S adsorbed on clean Cu(100), coverage 3.9 nm⁻² (A = 1.01 nm² per surface cell) was studied in r2SCAN+rVV10 (remark: from a provisional projection), where its mean S-Cu ICOHP (added S bonded to 4 Cu) equals -2.00 eV and its mean S-Cu bond order ICOBI (added S bonded to 4 Cu) equals 0.29.